{"compound": "a-SiO₂ (4.1 OH/nm²)", "system": "F atom (in a molecule with no bond to the surface; bonded to H; accepting an H bond from O, donating an H bond to O) of intact adsorbed HF, coverage 0.69 per nm²", "method": "r2SCAN+rVV10", "remark": "one small patch, and a learned potential made the glass; the surface is metastable, as it has a lower form", "bond distance R(F–H) [Å]": 0.96, "H···A distance as acceptor A in O–H···A [Å]": 1.70, "H···O distance of the donated hydrogen bond [Å]": 1.59, "z − z(top heavy atom of the adsorbate-free surface) [Å]": -0.6}
{"compound": "WO3", "space_group": "P21/c", "system": "Hf on W's site", "method": "r2SCAN with HSE06 band edges", "zero-phonon line (ZPL) for electron capture at q = -1 [eV]": 2.09, "Franck-Condon shift dFC for capture of an electron by a center of charge -1 [eV]": 1.11, "mean energy of the phonons coupled to electron capture by a center of charge -1 [meV]": 55, "Huang–Rhys factor S (lower bound, electron capture, q = -1)": 20.2, "classical activation energy for non-radiative electron capture by a centre of charge -1 [eV]": 0.21, "free-to-bound emission linewidth at 300 K (electron capture in charge state -1) [eV]": 0.66}